[DFT-r2SCAN] Sc2InN3 (space group Immm), P = 10 GPa: distance from scandium to the furthest atom in its first coordination sphere = 2.251 Å, volume change = -4.394 %
[DFT-r2SCAN] ScMo5 (space group C2/m), P = 3 GPa: distance from scandium to the furthest atom in its first coordination sphere = 3.167 Å, volume change = -1.393 %
[DFT-r2SCAN] ScAg3As2O8 (space group C2/m), ε_[010] = +2%, uniaxial: distance from scandium to the furthest atom in its first coordination sphere = 2.130 Å, average transverse strain = -0.508 %
[DFT-r2SCAN] Sc3CuO6 (space group P-1): distance from scandium to the furthest atom in its first coordination sphere = 2.311 Å
[DFT-r2SCAN] ScIn2AlN4 (space group Amm2): distance from scandium to the furthest atom in its first coordination sphere = 2.109 Å
[DFT-r2SCAN] Sc2Se2Te (space group Immm), P = 2 GPa: distance from scandium to the furthest atom in its first coordination sphere = 2.878 Å, volume change = -4.102 %
[DFT-r2SCAN] YSc2InN4 (space group Cmmm), +0.5% biaxial strain in the (001) plane: distance from scandium to the furthest atom in its first coordination sphere = 2.357 Å, lattice strain Δd/d_0 of the (001) planes = -0.260 %
[DFT-r2SCAN] orthorhombic LaScO3 (space group Pnma), +0.8% biaxial strain in the (001) plane: distance from scandium to the furthest atom in its first coordination sphere = 2.122 Å, lattice strain Δd/d_0 of the (001) planes = -0.650 %